monoclinic Te6VZr2 in #12, nanosheet, number of layers: 2 | r2SCAN+D3(BJ) | net magnetization 0.18 Bohr magnetons per atom
monoclinic Bi2FeHfO6(010) surface in #14, 9.0 Å slab | AM05 | net magnetization 0.40 Bohr magnetons per atom
tetragonal Co3Ni2Pd(101) surface in #123, 4.9 Å slab | vdW-DF2 | net magnetization 1.20 Bohr magnetons per atom
trigonal AlCoRh2(11-20) surface in #156, 6.7 Å slab | hybrid DFT (HSE06) | net magnetization 0.73 Bohr magnetons per atom